AlF₃ + SiH₂Cl₂ → AlHF₂ + SiHCl₂F (gas-phase ligand exchange)
functional: PW6B95-D3(BJ)//ωB97X-D3(BJ)
remark: not checked against measurements
H(products) − H(reactants) at 298 K: 20.5 kJ/mol

hydroxylated wurtzite ZnO(0001) surface with 5.6 OH per nm² in bridge sites, surface O atom (bonded to 2 H and Zn; donating 2 H bonds to O; 0.6 Å above the adsorbate-free surface's top heavy atom) beside reacted acetylacetone (enol) (split into C5H7O2 (on Zn) and H (on O)), adsorbed at a surface density of 0.92 × 10¹⁴ per cm²
functional: PBEsol ΔSCF on r2SCAN+rVV10 geometries
remark: the slab has an unscreened polarization field; the slab's own field lowers the top's lines by roughly 0.2 eV against the substrate's; other products may be lower
E_B(O 1s) (adsorbate-free surface E_vac = 0, calibrated to one experimental line): 536.08 eV
O 1s BE shift from the substrate signal: 2.56 eV